DFT results

* Bi-for-Si substitution at the TiSi2(311)/Si(111) interface, TiSi2 in the C54 phase, 1.3×10¹⁴ per cm²: r²SCAN (remark: the contact is strongly strained; an idealized interface; this method failed its lab check) segregation energy (from the interior of Si) -1.07 eV, segregation energy (from the interior of C54-TiSi2) -1.19 eV, partition energy (inside C54-TiSi2 less inside Si) 0.12 eV
* P6/mmm NbAu2(10-10) on P6/mmm CoSn(0001): r2SCAN+rVV10 work of separation 4.78 J/m², shortest distance across 2.30 Å, contact potential -0.50 eV
* tetragonal Nb3B2(100) deposited on monoclinic La2SiO5(010): r2SCAN+rVV10 (remark: this method failed a lab check: work of separation) work of separation 1.63 J/m²
* InSb0.875P0.125–Ga0.125In0.875Sb heterointerface, strained to Ga0.125In0.875Sb (001): HSE06 with spin–orbit coupling (remark: a layer has next to no gap) electron barrier from the first layer into the second 0.053 eV, hole barrier from the first layer into the second -0.039 eV, calculated first layer's gap 0.038 eV, calculated second layer's gap 0.051 eV
* B1 CdO(100)/chalcopyrite AgAlTe2(101): r2SCAN+rVV10 with HSE06 band edges valence offset (film less substrate) -1.42 eV, conduction offset (film less substrate) -2.50 eV
* rhombohedral CaSnF6(01-12) covered by cubic Pd3Sn(110): r2SCAN+rVV10 with HSE06 band edges (remark: this method failed a lab check: a barrier's change between two metals on one substrate) electron barrier 1.14 eV, hole barrier 6.83 eV
* orthorhombic TlF3(101) deposited on cubic SrO(100): r2SCAN+rVV10 work of separation 1.36 J/m², shortest distance across 2.15 Å, interface dipole 2.98 eV
* 4H-SiC channel with an a-SiZnO3 dielectric: r2SCAN with hybrid band edges (remark: a learned potential made the glass) hole barrier 2.812 eV
* CaGe on AlGaN2(0001): r²SCAN interface energy 1.21 J/m²
* NiSi2(111) contact to Si(111) in the type-B epitaxial orientation, with aluminum substituted for silicon at the interface, 1.95×10¹⁴ per cm²: r²SCAN (remark: an idealized interface; this method failed its lab check) energy relative to the main interface site (in place of Si, in the interior of NiSi2) -0.47 eV
* triclinic CaGe2O5(010) deposited on cubic MgSe(100): r2SCAN+rVV10 work of separation 0.83 J/m², shortest distance across 1.95 Å, interface dipole -0.16 eV
* GaP(001) with a Hf3Rh5 overlayer: r²SCAN interface energy 0.79 J/m²